First-principles data

compound; space group; system; theory; remark; result
hydrogen-terminated silicon (100)-(2×1) with one hydrogen atom at each end of every dimer; -; "band of the symmetric N-C stretch of CH3 bonded to N (mixed with the rock of CH3 bonded to N; 2 modes per cell) at the reacting site after the step Si-H* + HfCp(NMe2)3 → Si-Hf(C5H5)(NMe2)2* + HNMe2, 1.2 nm² cell"; r2SCAN+rVV10; the product may have lower forms; "harmonic vibrational frequency (intensity-weighted average) 956 1/cm; harmonic frequency ω of the deuterated analog (D for H) 829 1/cm"
pyridine adsorbed on bare β-Si3N4(0001); -; coverage 0.67 per nm², intact; CCSD(T)-corrected RPA+rSE//r2SCAN+rVV10; "not checked against measurements; the surface is metastable, as it has a lower form"; energy of adsorption, negative when adsorption is favorable -5.04 eV
3R-MoS2; R3m; As on Mo's site; DD-RSH-CAM; "a charge may not be stable; this method missed its lab check"; lowest charge state that is stable -2 e
a-In–Ga–Zn–O with cation ratio In:Ga:Zn = 2:1:2; -; "Zn atom (bonded to 3 O and 1 H; to 4 O without the defect; 1.72 Å from the defect) at an O vacancy holding two H (charge 0; as two H on metals; the missing O was bonded to 1 In, 1 Ga and 2 Zn; nearest metals Zn at 2.0 Å, Zn at 2.0 Å, Ga at 2.5 Å, In at 2.8 Å and Zn at 3.1 Å)"; DFT-r2SCAN; "not checked against measurements; a learned potential made the glass; includes a lasting rearrangement of the glass; with the core hole its sign may differ"; "Zn 1s XPS binding energy shift (initial-state approximation) referenced to the mean of all Zn sites in the defect-free film 0.38 eV; initial-state Zn 1s core-level shift (CLS) from the same atom's binding energy in the pristine structure 0.34 eV"
the reaction CpH* → (Cp)* + H* on Ni/Si-terminated NiSi(010) (axes b < a < c); -; -; r2SCAN+rVV10//rev-vdW-DF2; not checked against measurements; energy change of the surface reaction, each species adsorbed on its own -0.06 eV
nitrogen incorporated in place of oxygen in an amorphous In-Zn-O network (In-to-Zn ratio of 5 to 1); -; charge -1, as a nitride ion, with N bonded to Zn at 2.02 Å, In at 2.16 Å, In at 2.25 Å, In at 2.25 Å, In at 2.60 Å; DFT-r2SCAN; a learned potential made the glass; "ω_max of the defect (harmonic, host fixed) 546 1/cm; Bader effective charge of that N -1.58 e"
reactant complex of the gas-phase protolysis MoOCl4 + HN(CH3)2 → MoO(N(CH3)2)Cl3 + HCl; -; singlet; ωB97X-D3(BJ); -; "distance between the Mo and Cl atoms whose bond is broken in the reaction 2.31 Å; bond order (Mayer) of the Mo–Cl bond broken on going from reactants to products 1.04; distance between the H and N atoms whose bond is broken in the reaction 1.02 Å; bond order (Mayer) of the H–N bond broken on going from reactants to products 0.94; Mo–N distance (bond formed in the reaction) 2.48 Å; MBO(Mo–N) for the bond formed during the reaction 0.32"
indium gallium oxide (amorphous, 1 In per 1 Ga); -; "In atom (neighbours O at 2.03, 2.06, 2.06 and 2.09 Å; nearest metal Ga at 3.25 Å; 2.54 Å from the defect) at interstitial H (charge 0; as H on metal; nearest metals In at 1.9 Å, Ga at 2.3 Å, In at 2.5 Å, Ga at 2.9 Å and In at 3.1 Å)"; LAK on r2SCAN geometries; "a learned potential made the glass; the structure isn't a minimum in HSE06; this form is never the stable one in HSE06"; "Ns↑ − Ns↓ in the atom's PAW sphere -0.004 electrons; p component of the local spin magnetization in the PAW sphere -0.005 electrons; local d spin magnetization in the PAW sphere -0.001 electrons"
Ga2O3 in the amorphous phase; -; "Ga atom (bonded to 4 O; 3.94 Å from the defect) at an O vacancy holding one H (charge +1; as H on metal; the missing O was bonded to 3 Ga; nearest metals Ga at 1.8 Å, Ga at 2.0 Å, Ga at 2.9 Å, Ga at 3.0 Å and Ga at 3.4 Å)"; LAK on r2SCAN geometries; "such values missed their lab check; a learned potential made the glass"; ⁷¹Ga quadrupole coupling constant (C_Q) 24.7 MHz
an adlayer of SiF on Si-terminated HfSi(210) (axes b < c < a); -; 1.07 nm² cell; rev-vdW-DF2; -; "φ (coverage 3.7 nm⁻²) 5.49 eV; average Bader charge per adsorbate at a coverage of 3.7 nm⁻² -0.27 e; φ (coverage 7.5 nm⁻²) 6.25 eV; average Bader charge per adsorbate at a coverage of 7.5 nm⁻² -0.25 e; φ (coverage 9.4 nm⁻²) 6.37 eV; average Bader charge per adsorbate at a coverage of 9.4 nm⁻² -0.23 e"
InN; P63mc; threading screw (c-type) dislocation, Burgers vector [0001], line along [0001], core structure: double 6 ring, with its middle columns unbonded, dipole array with cores 21 Å apart; DFT-r2SCAN; "this method missed its lab check; the cell has little or no gap, so it may not be converged"; core energy relative to the lowest-energy core structure in r2SCAN 0.430 eV/Å
gas-phase dissociative electron attachment e⁻ + Zr(OiPr) → Zr⁻ + OiPr; -; -; ωB97M-V//ωB97X-D3(BJ); "not checked against measurements; an atom's spin-orbit lowering may be too small"; 0 K thermochemical threshold energy 4.55 eV